Calculated properties

At the AM05 level, Cr3Si-type Mo3Pt (remark: doubtful: it includes the strain energy of another functional's geometry) shows a formation energy per atom of -0.1 eV/atom.
At the AM05 level, MgCd6SeTe6 in R3m (remark: doubtful: it includes the strain energy of another functional's geometry) shows a formation energy per atom of -0.5 eV/atom.
At the GGA-PBEsol level, La5IrGa2 in Pbam shows a formation energy per atom of -0.5 eV/atom.
According to SevenNet-l3i5 (machine-learned potential), Cs2GeF2Cl4 in I4/mmm has a formation energy per atom of -1.9 eV/atom.
At the r²SCAN level, Ba5Mg in C2/m shows a formation energy per atom of 0.0 eV/atom.
According to r²SCAN, the manganese platinum selenide MnPtSe4 in P2/m (remark: doubtful: it includes the strain energy of another functional's geometry) has a formation energy per atom of -0.5 eV/atom.
According to r²SCAN, BaIrPtS2O4 in C2 has a formation energy per atom of -1.0 eV/atom.
At the HSE level, the titanium tantalum germanide Ti2TaGe2 in P4/mbm shows a formation energy per atom of -0.7 eV/atom.